a-In–Ga–Zn–O with cation ratio In:Ga:Zn = 5:1:6, O atom (bonded to 1 In, 1 Ga and 2 Zn at 1.83 to 2.25 Å), melt-quench model no. 2, without defects | r²SCAN with semicore states (remark: such values missed their lab check; a learned potential made the glass) | C_Q(¹⁷O): 4.52 MHz